According to Boltzmann equation in r2SCAN, with Zn's mass set to 114.8, Cu2ZnSiSe4 in I-4 (temperature: 300, mass of: Zn, mass: 114.8) has a r2SCAN Boltzmann-transport lattice thermal conductivity κ_lat at 300 K, averaged over x, y and z, with the mass of one element artificially changed of 4.77 W/m·K, a largest principal value of the r2SCAN BTE lattice thermal conductivity tensor at 300 K with the mass of one element artificially altered of 4.84 W/m·K, a smallest principal component of the lattice thermal conductivity tensor at 300 K from the Boltzmann transport equation with r²SCAN and a modified mass for one element of 4.73 W/m·K, a κ_lat anisotropy ratio (max/min) at 300 K from the r2SCAN phonon BTE with mass substitution on a single element of 1.02, an isotopically pure average lattice thermal conductivity at 300 K (r2SCAN, BTE, one element's mass changed) of 4.82 W/m·K and a mean phonon Γ/ω at 300 K (r2SCAN BTE, atomic mass of one species altered) of 2.68 %.